formula, symmetry, method, remark, "E_mix (ref. CaHgGe and CaCdGe, both P4/nmm) [meV/atom]"
Ca₄CdHg₃Ge₄, I4̄2m, LAK, doubtful: it includes the strain energy of another functional's geometry, 1.365